Calculated properties

DFT (LDA) gives a CuInP2S6-type monolayer of CuInP2Se6 (at +2% biaxial strain, in a form with no polar shift, on the polar form's lattice) (remark: not checked against measurements) a total-energy difference E_tot − E_tot(polar) of 87.64 meV per 10-atom cell.